First-principles data

r2SCAN ΔSCF on r2SCAN+rVV10 geometries predicts that a surface O atom (bonded to Hf, and to W of the adsorbate; 1.2 Å above the adsorbate-free surface's top heavy atom) beside reacted WCl6 (split into Cl5W (on Hf and O) and Cl (on Hf)) on clean monoclinic HfO2(-111) surface (coverage 0.76 per nm²) (remark: its lab check passed, but had no case like this; other products may be lower) has an initial-state part of the O 1s shift (relative to the substrate's own line) of 1.64 eV. r2SCAN+rVV10 gives the reaction O-H* + BF3 → O-BF2* + HF (first ligand exchange) on α-cristobalite SiO2(101) with 4.9 single silanols per nm² (1.63 nm² cell) a zero-point correction to the activation barrier (from the adsorbed state) of -0.03 eV, a zero-point correction to the transition-state energy (relative to the separated reactants) of 0.03 eV, a zero-point correction to the adsorption energy before reaction of 0.05 eV and a zero-point correction to the reaction energy (from the separated reactants to the separated products) of -0.07 eV. r2SCAN+rVV10 predicts that the reaction O-AlH2(NEtMe2)* + H2O → O-AlH(OH)(NEtMe2)* + H2 (co-reactant's ligand exchange; following O-H* + AlH3(NEtMe2) → O-AlH2(NEtMe2)* + H2; the grafted Al is bonded to one O and one OH of the surface) on hydroxylated α-Al2O3(0001) with 15.3 bridging OH/nm² (1.37 nm² cell) (remark: other bonds change too) has a zero-point correction to the activation barrier (from the adsorbed state) of -0.13 eV, a zero-point correction to the transition-state energy (relative to the separated reactants) of -0.07 eV and a zero-point correction to the reaction energy (from the separated reactants to the separated products) of -0.15 eV. HSE06 on r2SCAN geometries gives an O atom (bonded to 4 In at 2.09 to 2.22 Å) in amorphous In2O3 (a-In2O3) (defect-free, quenched sample 5) (remark: such values missed their lab check; a learned potential made the glass) a quadrupole coupling C_Q of ¹⁷O of -0.97 MHz. r2SCAN+rVV10 predicts that the band of the symmetric Mo-O stretch of O bonded to Mo (one mode per cell) at the reacting site after the step O-H* + MoO2Cl2 → O-MoO2Cl* + HCl on OH-terminated Si(111) (one OH per surface Si atom) (1.2 nm² cell) (remark: an idealized termination; the product may have lower forms) has a mean length of the stretching bonds of 1.698 Å and a Cartesian force constant between the bond's two atoms (along the bond) of 46.6 eV/Å². r2SCAN on HSE06 geometries gives an Au_Zr center in monoclinic zirconium dioxide (charge +2, spin 1/2, about C1 symmetry, nucleus: O with 1 Au at 2.07 Å and 3 Zr at 2.25 to 2.61 Å, 2.56 Å from the atom with the most spin) (remark: in a test radical the isotropic part was over 25% off the all-electron value) an isotropic ¹⁷O hyperfine coupling a of -13.4 MHz and an axial ¹⁷O hyperfine coupling b (A∥ = a + 2b) of -11.2 MHz. rev-vdW-DF2 predicts that the reaction Ru(C6H6)(tmm)* + O* → Ru(CH2C(CH)CH2)(C6H6)* + OH* on Ru(0001) precovered with 10.1 O per nm² (1.59 nm² cell, tmm: trimethylenemethane) (remark: this method missed its lab check on clean surfaces' barriers; the clean surface's cell may differ in width) has an energy of the transition state less that on the clean surface, both relative to the gas of 1.03 eV. r2SCAN+rVV10 on r2SCAN geometries gives (100) cleavage with W replacing Mo atoms at the fracture plane in molybdenum (Im-3m) (2.52 W per nm² or 1 per 4 primitive cells of the plane, neutral cell, cut between atomic planes 1.58 Å apart) (remark: the same calculation in r2SCAN missed its lab check; r2SCAN probably overstates the clean faces' magnetism) a change in the relaxed work of separation per W atom (its segregation energy from the crystal to the new surface, negative if it embrittles) of 0.47 eV and a relative change in the relaxed work of separation (from the pure crystal's) of 2.5 %. optB88-vdW//rev-vdW-DF2 gives the reaction Ir(MeCp)(chd)* → Ir(cyclo[C(CH2)CHCHCHCH])(chd)* + H* on Ir(211) precovered with 7.7 O per nm² (1.82 nm² cell, chd: 1,3-cyclohexadiene) (remark: the same calculation in rev-vdW-DF2 missed its lab check on clean surfaces' barriers) an energy of the transition state relative to the gas-phase reactant of -1.01 eV. DD-PBE0 on HSE06 geometries gives the H_i–O_N center in hexagonal boron nitride (at the measured lattice, charge +1, spin 1/2, about Cs symmetry, nucleus: B with 3 N at 1.43 to 1.45 Å, 2.97 Å from the atom with the most spin, mean of 2 alike) an isotropic ¹¹B hyperfine coupling a of -3.94 MHz, an axial ¹¹B hyperfine coupling b (A∥ = a + 2b) of -0.88 MHz, a quadrupole coupling eQVzz/h of ¹¹B of 3.69 MHz and a net spin on the atom (in its Voronoi cell) of 0.008 electrons. ωB97M-V//ωB97X-D3(BJ) predicts that the product-complex minimum on the gas-phase potential energy surface for the protolysis TiH2Br2 + H2 → TiH3Br + HBr (singlet) (remark: not checked against measurements) has an enthalpy at 298 K relative to the separated reactants of 161.9 kJ/mol. PBEsol gives a single Co adatom on the Ta(110) surface whose outermost layer is one-quarter Ag (remark: the same calculation in r2SCAN+rVV10 missed its lab check on metal adatoms; functionals disagree on its spin; the added element's arrangement is assumed) an adsorption energy from the free atom (negative if bound) of -5.273 eV.